DFT results

Task: estimate the r²SCAN result for ordered BaHf<sub>0.25</sub>Ti<sub>0.75</sub>O<sub>3</sub> (I4mm).
Answer: largest electrons' part of the Pockels coefficient 1.13 pm/V

Task: estimate the r²SCAN result for Ga<sub>5</sub>PtLa<sub>3</sub>O<sub>14</sub> (P321).
Answer: largest electrons' part of the Pockels coefficient 0.69 pm/V

Task: estimate the r²SCAN result for NbBi<sub>3</sub>O<sub>7</sub> (C222<sub>1</sub>).
Answer: largest electrons' part of the Pockels coefficient 0.03 pm/V

Q: What does r2SCAN and r2SCAN+rVV10 give for InBa<sub>2</sub>AsS<sub>5</sub> (Cmc2<sub>1</sub>)?
A: The largest electrons' part of the Pockels coefficient is 0.80 pm/V.

Q: What does r²SCAN give for Mg(BH4)2 (P42nm)?
A: The largest electrons' part of the Pockels coefficient is 0.32 pm/V.

Q: What does r²SCAN give for ordered AuGaSe<sub>0.5</sub>S<sub>1.5</sub> (C2)?
A: The largest electrons' part of the Pockels coefficient is 2.52 pm/V.

Q: What does r²SCAN give for VHgAgO<sub>4</sub> (C2)?
A: The largest electrons' part of the Pockels coefficient is 1.80 pm/V.

Q: What does r²SCAN give for La<sub>4</sub>Ca<sub>3</sub>O<sub>9</sub> (R3)?
A: The largest electrons' part of the Pockels coefficient is 0.98 pm/V.

Task: estimate the r²SCAN result for melilite-type ZnCa<sub>2</sub>Ge<sub>2</sub>O<sub>7</sub>.
Answer: largest electrons' part of the Pockels coefficient 0.12 pm/V

Task: estimate the r²SCAN result for BaAgInF6 (P312).
Answer: largest electrons' part of the Pockels coefficient 0.22 pm/V

Task: estimate the r²SCAN result for La3Zn3SbSi2O14 (P321).
Answer: largest electrons' part of the Pockels coefficient 0.68 pm/V

Task: estimate the r²SCAN result for ordered GeSe<sub>0.75</sub>S<sub>0.25</sub> (Pmn2<sub>1</sub>).
Answer: largest electrons' part of the Pockels coefficient 8.50 pm/V